Ru7Si2O12 (space group No. 15) (on the lattice of Fe7Si2O12) was studied in r²SCAN, where its average DOS within approximately ±0.4 eV of the Fermi level equals 0.480 states/eV per atom, its DOS spin polarization near E_F equals 3.92 % and its highest spin moment of any atom equals 1.808 Bohr magnetons.
Within rev-vdW-DF2, In4Al2N5As (space group No. 156) is found to have an average DOS within approximately ±0.4 eV of the Fermi level of 0.199 states/eV per atom.
Cu2ZnGeSTe3 (space group Amm2) was studied in r²SCAN, where its average DOS within approximately ±0.4 eV of the Fermi level equals 0.326 states/eV per atom.
RhCo2Ir9 intermetallic (space group No. 123) (on the lattice of RhCo2Ni9) was studied in r²SCAN, where its average DOS within approximately ±0.4 eV of the Fermi level equals 0.868 states/eV per atom.
Hf2ZrNbS8 (hafnium zirconium niobium sulfide) (space group No. 156) (at 8 GPa) was studied in rev-vdW-DF2, where its average DOS within approximately ±0.4 eV of the Fermi level equals 0.246 states/eV per atom.
Zr4S5Se2Te (space group P3m1) (at 4 GPa) was studied in HSE06+D3(BJ) (remark: doubtful: the average over energy may be far from the value at the Fermi level itself, and can even change the other way), where its average DOS within approximately ±0.4 eV of the Fermi level equals 0.228 states/eV per atom.
Within PBEsol, MgMnCu4Zn2 intermetallic (space group No. 123) is found to have an average DOS within approximately ±0.4 eV of the Fermi level of 0.364 states/eV per atom and a highest spin moment of any atom of 3.390 Bohr magnetons.
Within PBEsol, NiPdAuZn3 intermetallic (space group No. 139) (-0.75% biaxial strain in the (110) plane) is found to have an average DOS within approximately ±0.4 eV of the Fermi level of 0.321 states/eV per atom, a strain energy of 0.700 meV atom⁻¹ and a mean biaxial stress (tension positive) of -1.248 GPa.
Within PBEsol, Ti3Cu4SiGe (space group No. 189) is found to have an average DOS within approximately ±0.4 eV of the Fermi level of 0.528 states/eV per atom and an energy relative to the P-6 ordering of 1.082 meV atom⁻¹.
TiCr2NbO8 (titanium chromium niobium oxide) (space group No. 21) (at 4.5 GPa) was studied in r²SCAN, where its average DOS within approximately ±0.4 eV of the Fermi level equals 0.179 states/eV per atom, its DOS spin polarization near E_F equals 100 % and its highest spin moment of any atom equals 2.466 Bohr magnetons.
Fe5Ni4Si3 (iron nickel silicide) (space group No. 44) was studied in HISS, where its average DOS within approximately ±0.4 eV of the Fermi level equals 0.203 states/eV per atom, its DOS spin polarization near E_F equals 6.43 % and its highest spin moment of any atom equals 3.329 Bohr magnetons.
Hf2IrPtCu2Al2 (space group No. 99) was studied in r²SCAN, where its average DOS within approximately ±0.4 eV of the Fermi level equals 0.321 states/eV per atom and its energy relative to the P-4m2 ordering equals 94.25 meV atom⁻¹.
Ti2Ru4Ni2Al3Si (space group I4mm) (-3% biaxial strain in the (001) plane, other dimensions held) was studied in LDA, where its average DOS within approximately ±0.4 eV of the Fermi level equals 0.423 states/eV per atom.
Ti2Ta2CoAl7 (space group Imm2) (-1.5% biaxial strain in the (001) plane, other dimensions held) was studied in SOGGA, where its average DOS within approximately ±0.4 eV of the Fermi level equals 0.577 states/eV per atom, its DOS spin polarization near E_F equals -1.63 % and its highest spin moment of any atom equals 0.405 Bohr magnetons.
Within r²SCAN+rVV10, ZrB12 (zirconium boride) (space group No. 225) (-1.2% biaxial strain in the (111) plane) is found to have an average DOS within approximately ±0.4 eV of the Fermi level of 0.094 states/eV per atom.
ordered PtS0.2Se1.6Te0.2 (space group No. 156) (+1% biaxial strain in the (0001) plane) was studied in rev-vdW-DF2, where its average DOS within approximately ±0.4 eV of the Fermi level equals 0.326 states/eV per atom, its strain energy equals 2.243 meV atom⁻¹ and its mean biaxial stress (tension positive) equals 1.681 GPa.
Within r²SCAN, Mn3Fe9NiPt2 intermetallic (space group No. 8) is found to have an average DOS within approximately ±0.4 eV of the Fermi level of 0.725 states/eV per atom, a DOS spin polarization near E_F of -55.76 % and a highest spin moment of any atom of 3.663 Bohr magnetons.
Ti6Fe2Co3Ir (space group I4mm) was studied in r²SCAN (remark: doubtful), where its average DOS within approximately ±0.4 eV of the Fermi level equals 0.558 states/eV per atom, its DOS spin polarization near E_F equals 50.90 % and its highest spin moment of any atom equals 1.572 Bohr magnetons.
Within HSE12s, Nb3VCr2Co2 intermetallic (space group No. 42) is found to have an average DOS within approximately ±0.4 eV of the Fermi level of 0.621 states/eV per atom.
Within r²SCAN, Fe2Pd6Au (space group Fmmm) (spins alternating (010) planes) is found to have an average DOS within approximately ±0.4 eV of the Fermi level of 0.686 states/eV per atom and a highest spin moment of any atom of 3.339 Bohr magnetons.
Within r²SCAN, Ta5VCo10 intermetallic (space group No. 71) (remark: doubtful: it relaxed to a cell whose proportions differ from the given one's by over 8%) is found to have an average DOS within approximately ±0.4 eV of the Fermi level of 0.562 states/eV per atom, a DOS spin polarization near E_F of 38.28 % and a highest spin moment of any atom of 1.628 Bohr magnetons.
Within r²SCAN, TiTa15 intermetallic (space group No. 221) is found to have an average DOS within approximately ±0.4 eV of the Fermi level of 1.313 states/eV per atom.
ordered Hf0.75Ti0.25TaSi (space group No. 38) (+1% biaxial strain in the (001) plane) was studied in r²SCAN, where its average DOS within approximately ±0.4 eV of the Fermi level equals 0.504 states/eV per atom, its strain energy equals 3.845 meV atom⁻¹ and its mean biaxial stress (tension positive) equals 3.584 GPa.
Ba2MnZn2As2O2 (space group I4/mmm) (spins alternating (101) planes) was studied in N12, where its average DOS within approximately ±0.4 eV of the Fermi level equals 0.321 states/eV per atom and its highest spin moment of any atom equals 3.900 Bohr magnetons.
ordered SnTaTe0.25Se0.75 (space group No. 107) (-1% biaxial strain in the (001) plane) was studied in r²SCAN+D3(BJ), where its average DOS within approximately ±0.4 eV of the Fermi level equals 0.424 states/eV per atom, its strain energy equals 2.436 meV atom⁻¹ and its mean biaxial stress (tension positive) equals -1.781 GPa.
Ni6CuAgIn4 intermetallic (space group No. 139) was studied in HSE06, where its average DOS within approximately ±0.4 eV of the Fermi level equals 0.343 states/eV per atom.
Within r²SCAN, Fe3Ir8 intermetallic (space group No. 12) is found to have an average DOS within approximately ±0.4 eV of the Fermi level of 0.767 states/eV per atom, a DOS spin polarization near E_F of 0.35 % and a highest spin moment of any atom of 3.197 Bohr magnetons.
Sn9Si2C (space group No. 156) was studied in optB86b-vdW, where its average DOS within approximately ±0.4 eV of the Fermi level equals 0.221 states/eV per atom.
Au3InSn3 intermetallic (space group No. 148) was studied in r²SCAN, where its average DOS within approximately ±0.4 eV of the Fermi level equals 0.402 states/eV per atom.
Mn2Rh5Cu intermetallic (space group No. 139) was studied in r²SCAN (remark: not the ground state), where its average DOS within approximately ±0.4 eV of the Fermi level equals 1.050 states/eV per atom, its DOS spin polarization near E_F equals -6.18 % and its highest spin moment of any atom equals 3.651 Bohr magnetons.
Y4RuNi3 (space group P4/mmm) was studied in WC, where its average DOS within approximately ±0.4 eV of the Fermi level equals 0.590 states/eV per atom.
Fe10CoPd intermetallic (space group No. 12) (-1% uniaxial strain along [010]) was studied in PBEsol, where its average DOS within approximately ±0.4 eV of the Fermi level equals 0.859 states/eV per atom, its DOS spin polarization near E_F equals -6.27 %, its highest spin moment of any atom equals 2.706 Bohr magnetons, its strain energy equals 0.583 meV atom⁻¹ and its uniaxial stress (+ tensile, − compressive) equals -1.596 GPa.